Simulation summary

r²SCAN gives lanthanum titanium tantalum nitride (La$_2$TiTaN$_5$) (space group Cmc2$_1$) a heat of formation of -1.58 eV/atom.

r2SCAN+rVV10 gives Cu$_3$NbTe$_2$Se$_2$ (space group Cmm2) a heat of formation of -0.45 eV/atom.

r2SCAN+U gives Cu8Fe2O5(PO4)4 (space group C2) a heat of formation of -1.63 eV/atom.

r²SCAN predicts that KFeS2 (space group C2/c) has a heat of formation of -1.04 eV/atom.